formula	space group	case	experiment	theory	remark	result
LiPb2O6I	Fm-3m	-3% biaxial strain in the (111) plane	-	DFT (PBE)	-	lattice parameter a 7.980 Å; crystal density 8.435 g cm⁻³; average nearest-neighbor distance 2.090 Å; shortest O nearest-neighbour distance 1.894 Å; longest O bond length in the first coordination shell 2.097 Å; perpendicular strain ε⊥ along the (111) normal 2.183 %
W5Ge3	#193	-	-	PET-MAD-S 1.6 (machine-learned potential)	-	volume per atom 15.2 Å³/atom
SnGeSiCO8	#44	-	-	DFT (r2SCAN)	-	volume per atom 11.7 Å³/atom
hcp Cu	-	+1.2% biaxial strain in the (11-20) plane	-	PET-OMat-S (machine-learned potential)	-	lowest optical phonon frequency at Γ (imaginary shown as negative) 89.84 1/cm
Pb2ZrSnO6	#38	on the lattice of Pb2TiSnO6	-	DFT (PBEsol)	-	hole effective mass mh* harmonically averaged over directions 0.532 m0
InGa2Al3As6	#8	-1.5% biaxial strain in the (001) plane, other dimensions held	-	HSE06@PBE	-	theoretical band-gap energy 1.50 eV
WMoN2	P-3m1	-	-	PBE+rVV10L	-	average DOS within approximately ±0.2 eV of the Fermi level 0.451 states/eV per atom; average electron speed at the Fermi level 7.187 10⁵ m/s
GaBP2	R3m	-	-	PET-OMat-S (machine-learned potential)	without LO-TO splitting	highest phonon wavenumber at q = 0 (without LO–TO splitting) 709 1/cm
HfZrSi2	#25	-	-	DFT (PBE)	-	average DOS within approximately ±0.4 eV of the Fermi level 0.406 states/eV per atom
RhAgCd2	#225	-	-	DFT-LDA	without LO-TO splitting	highest phonon wavenumber at q = 0 (without LO–TO splitting) 180 1/cm
AgInSeS	I212121	-	-	DFT (PBE)	-	volume per atom 26.9 Å³/atom
PbSrPt2O6	#187	-	-	DFT (PBEsol)	-	E_f -1.12 eV/atom
TlBiTe2	R-3m	-	-	DFT (PBEsol)	-	theoretical direct gap Eg,dir 0.277 eV
CuAuO2	#166	-	-	DFT (PBEsol)	-	volume per atom 14.3 Å³/atom
cubic Cs3Sb	-	-	-	RPBE	-	hole effective mass mh* harmonically averaged over directions 0.777 m0
Ruddlesden-Popper Sr2MnO4	-	+3.38% shear strain between [100] and [001]	unstrained Sr2MnO4 (K2NiF4 type, I4/mmm): ordered moment 2.42 μB (for Mn, along c, neutron diffraction)	DFT-LDA	-	maximum site-projected spin moment 2.398 μ_B; E_strained − E_unstrained 3.190 meV atom⁻¹; shear component of the stress tensor 2.490 GPa
NbWMo2Se8	P3m1	at 4 GPa	-	DFT-LDA	-	average DOS within approximately ±0.4 eV of the Fermi level 0.212 states/eV per atom
PtAg3	#221	-	-	DFT (PBEsol)	-	average DOS within approximately ±0.2 eV of the Fermi level 0.338 states/eV per atom; average electron speed at the Fermi level 8.418 10⁵ m/s; Hill-averaged shear modulus GH 40.56 GPa; Hill-averaged Young's modulus 111.8 GPa; C11 181.8 GPa; C12 139.0 GPa
MnCoCl2Br2	#12	-	-	rVV10	not the ground state	bulk modulus B0 24 GPa
YSeH	#187	-	-	GW (G0W0 from PBE)	-	theoretical direct gap Eg,dir 2.986 eV
Hf2ZrTiS8	-	2D form	-	DFT (PBE)	-	VBM depth below vacuum 6.28 eV
CoTiF6	#225	-4.5% biaxial strain in the (001) plane	-	AM05	not the ground state	average DOS within approximately ±0.2 eV of the Fermi level 0.743 states/eV per atom; spin polarization near EF -100 %; maximum site-projected spin moment 2.695 μ_B
GeSi3C4	Amm2	-	-	PET-MAD-S 1.6 (machine-learned potential)	-	volume per atom 10.7 Å³/atom
SnSSe	-	2D form	-	DFT (PBEsol)	doubtful	VBM depth below vacuum 6.31 eV